Computed values

According to HSE06 on r2SCAN geometries, a Ga atom (bonded to 4 O at 1.80 to 1.91 Å) (the higher in coupling of 2 such) in reduced-density amorphous InGaZnO₄ (ρ = 5.53 g cm⁻³) (defect-free, quenched sample 5) (remark: such values missed their lab check; a learned potential made the glass) has a C_Q(⁷¹Ga) of 20.4 MHz.
At the r2SCAN with semicore states level, a Ga atom (bonded to 4 O at 1.83 to 1.87 Å) (the 2nd highest in coupling of 3 such) in amorphous Ga₂O₃ (a-Ga₂O₃) (defect-free, quenched sample 4) (remark: such values missed their lab check; a learned potential made the glass) shows a C_Q(⁷¹Ga) of 15.1 MHz.
According to LAK on r2SCAN geometries, a Ga atom (bonded to 4 O; 3.94 Å from the defect) at an O vacancy (charge +2; the missing O was bonded to 2 In and 1 Ga; nearest metals Ga at 2.0 Å, In at 2.0 Å, In at 2.9 Å, In at 3.4 Å and Ga at 3.5 Å) in amorphous indium gallium zinc oxide with an atomic ratio of In:Ga:Zn = 1:2:1 (remark: such values missed their lab check; a learned potential made the glass; includes a lasting rearrangement of the glass) has a C_Q(⁷¹Ga) of 6.8 MHz.
According to LAK on r2SCAN geometries, a Ga atom (bonded to 4 O; 3.42 Å from the defect) at an O vacancy holding one H (charge -1; as H on metal; the missing O was bonded to 2 In and 1 Ga; nearest metals Ga at 1.5 Å, In at 2.0 Å, In at 2.4 Å, Ga at 3.0 Å and Ga at 3.4 Å) in a-InGaO (In:Ga = 1:2) (remark: such values missed their lab check; a learned potential made the glass; metals trap two of the electrons, and in HSE06 such forms are almost never as stable as charge +1) has a C_Q(⁷¹Ga) of -19.1 MHz.
At the LAK on r2SCAN geometries level, a Ga atom (bonded to 5 O; 2.50 Å from the defect) at interstitial H (charge -1; as a hydroxyl; nearest metals Ga at 2.5 Å, Ga at 2.6 Å, Ga at 2.6 Å, Ga at 2.7 Å and Ga at 2.8 Å) in a-GaZnO (Ga:Zn = 5:1) (remark: such values missed their lab check; a learned potential made the glass; metals trap two of the electrons, and in HSE06 such forms are almost never as stable as charge +1) shows a C_Q(⁷¹Ga) of 12.8 MHz.
At the HSE06 on r2SCAN geometries level, a Ga atom (bonded to 3 O and 1 H; to 4 O without the defect; 1.74 Å from the defect) at an O vacancy holding one H (charge +1; as H on metal; the missing O was bonded to 1 In and 2 Ga; nearest metals Ga at 1.9 Å, Ga at 1.9 Å, In at 2.7 Å, Zn at 3.4 Å and In at 3.5 Å) in amorphous indium gallium zinc oxide with an atomic ratio of In:Ga:Zn = 1:3:2 (remark: such values missed their lab check; a learned potential made the glass) shows a C_Q(⁷¹Ga) of 28.6 MHz.